First-principles data

r2SCAN meta-GGA predicts that C on O's site next to N on O's site in monoclinic HfO2 (space group P21/c) (remark: the host may rearrange around C_O–N_O(+5); a level of C_O–N_O may be missing) has a metastable transition level above valence band (+5/+4) of 2.32 eV.